We ran DFT (PBEsol) on a neutral Ga monovacancy (site 2 of 2) in tetragonal VFe4Ga3 (space group #139) (32-atom cell) and found that its average outward displacement of the defect's nearest neighbors is -0.129 Å and its maximum change in position of a host atom is 0.224 Å.
We ran vdW-DF2 on monoclinic Pt5PdCu6 (space group #10) (remark: doubtful: it includes the strain energy of another functional's geometry) and found that its formation enthalpy is 0.00 eV atom⁻¹.